DFT results

At the AMSET in r²SCAN+U with spin-orbit coupling level, Y2Ni2O7 (Fd-3m, no. 227) (temperature: 300, carriers: electrons, doping: 19) shows an n-type carrier mobility at 300 K computed with AMSET of 52 cm² V⁻¹ s⁻¹, a thermoelectric power from AMSET for 10¹⁹ electrons/cm³ at 300 K of -335 uV/K and an AMSET power factor at 300 K and optimal electron doping of 32.3 μW/(cm K²).